Ni₃SnTe₄ (P6₃/mmc, hexagonal) by r²SCAN+rVV10 -> ρ 7.82 g/cm³, formation energy with respect to competing phases 61 meV/atom, E_coh 3.74 eV per atom, density of states at the Fermi level 0.53 per eV per atom
NbGe₃ (P1̄, triclinic) by r2SCAN meta-GGA -> ρ 7.10 g/cm³, formation energy with respect to competing phases 97 meV/atom, density of states at the Fermi level 0.26 per eV per atom
Y₂Ti₂Si₃ (Pnma, orthorhombic) by r2SCAN meta-GGA -> ρ 4.43 g/cm³, formation energy with respect to competing phases 29 meV/atom, E_coh 5.33 eV per atom, density of states at the Fermi level 0.59 per eV per atom
Cu2TiO5 (Cmcm) by r²SCAN+U -> ρ 4.87 g/cm³, formation energy with respect to competing phases 178 meV/atom
InNbO3 (C2/m) by r2SCAN meta-GGA -> ρ 5.29 g/cm³, formation energy with respect to competing phases 53 meV/atom, E_coh 5.77 eV per atom
NiHfO₃ (R3c, rhombohedral) by r²SCAN+U -> ρ 8.43 g/cm³
PdSc₂O₄ (P1̄, triclinic) by r2SCAN meta-GGA -> ρ 4.93 g/cm³, formation energy with respect to competing phases 128 meV/atom, E_coh 6.15 eV per atom
B₂₈C₃ (P1, triclinic) by r2SCAN meta-GGA -> ρ 2.52 g/cm³, formation energy with respect to competing phases 32 meV/atom, E_coh 6.37 eV per atom
GeMoO4 (P21/c) by r2SCAN meta-GGA -> ρ 6.35 g/cm³, formation energy with respect to competing phases 21 meV/atom, E_coh 5.42 eV per atom
monoclinic titanium monoxide by r²SCAN+U -> ρ 4.77 g/cm³, formation energy with respect to competing phases 19 meV/atom [measured: density = 4.93 g/cm³ (α, monoclinic, theoretical density)]
ZnNi2GeO5 (C2/m) by r²SCAN+U -> ρ 6.19 g/cm³, formation energy with respect to competing phases 35 meV/atom
BiAuSe₂ (C2/m, monoclinic) by r²SCAN+rVV10 -> ρ 9.74 g/cm³, formation energy with respect to competing phases 153 meV/atom, E_coh 3.08 eV per atom, density of states at the Fermi level 0.17 per eV per atom
Ga₂SiO₅ (P2₁/c, monoclinic) by r2SCAN meta-GGA -> ρ 4.91 g/cm³, formation energy with respect to competing phases 70 meV/atom, E_coh 5.44 eV per atom
Mo₃Bi (P4/nmm, tetragonal) by r²SCAN+rVV10 -> ρ 10.49 g/cm³, formation energy with respect to competing phases 38 meV/atom, E_coh 5.10 eV per atom, density of states at the Fermi level 0.55 per eV per atom
V₃Te₂Se (Cmcm, orthorhombic) by r²SCAN+rVV10 -> ρ 6.36 g/cm³, formation energy with respect to competing phases 191 meV/atom, E_coh 4.34 eV per atom
Ba₃Zr₂O₆ (I4/mmm, tetragonal) by r2SCAN meta-GGA -> ρ 5.96 g/cm³, formation energy with respect to competing phases 102 meV/atom, E_coh 6.31 eV per atom, density of states at the Fermi level 0.10 per eV per atom